Task: estimate the HSE06@PBE result for trigonal Mg2ZnSTe2(11-20) [P3m1, no. 156] (8.7 Å thin film).
Answer: computed electronic band gap 2.71 eV

Q: What does PBEsol0 give for tetragonal Sn3GeO8 [I-42m, no. 121]?
A: The computed electronic band gap is 2.90 eV.